Crystal  Space group  System  Method  N(E) within ~0.4 eV of E_F [states/eV per atom]
Nb2SeS  Cm  +2% biaxial strain in the (001) plane  LAK  0.627